Calculations on Zn-doped monoclinic Hf0.5Zr0.5O2 (P21/c) with Zn on 3.12% of cation sites and charge-compensating vacancies on 1.56% of O sites (clamped to the polar phase's (111) plane at -2% biaxial strain, in its own lowest orientation, one quasi-random Zr16Hf15ZnO63 cell) with r2SCAN+rVV10 (remark: the monoclinic phase is strongly distorted) yield a σin-plane, mean (+ tensile, − compressive) of -2.2 GPa.